crystal & space group & case & functional & result \\
\hline
monoclinic HfO$_2$ & - & complex formed by an yttrium dopant on a hafnium site and a nitrogen dopant on an oxygen site, charge +4, at a 3-fold site of O, C1 symmetry, local vibrational mode: the 3rd highest of 3 & DFT-r2SCAN & modal KE fraction (O neighbour, 1.25 Å from defect N) 0.44; modal KE fraction (O neighbour, 1.28 Å from defect N) 0.42; mode kinetic energy fraction on the defect N 0.13 \\
4H-SiC & - & complex formed by a nitrogen dopant on a carbon site and a magnesium dopant on a silicon site, 4H polytype, charge -1, Cs symmetry, local vibrational mode: the highest of 2, in a phonon gap & DFT-r2SCAN & mode kinetic energy fraction on the defect N 0.55; fraction of the mode's kinetic energy on a Si atom 1.82 Å from the defect's N atom (larger fraction of 2 such atoms) 0.08; mode KE fraction on one Si at 1.82 Å from defect N (lower of 2 values) 0.07; polar angle θ of the displacement relative to c (defect N) 88 degrees \\
alpha-quartz SiO2 & P3221 & F on O's site next to a vacancy of Si, charge -2, C1 symmetry, local vibrational mode: the only one, mainly a stretch of Si-F, in a phonon gap & DFT-r2SCAN & mode kinetic energy fraction on the defect F 0.49; mode KE fraction on one Si (1.57 Å from defect F) 0.41; polar angle θ of the displacement relative to c (defect F) 69 degrees \\